First-principles data

Formula & Symmetry & Functional & Remark & Energy of mixing from ZrAs2 and ZrP2 in the Pnma structure [meV/atom] \\
\hline
ZrAsP & Pmc2$_{1}$, No. 26 & DFT (PBE) & doubtful: it includes the strain energy of another functional's geometry & 27.07 \\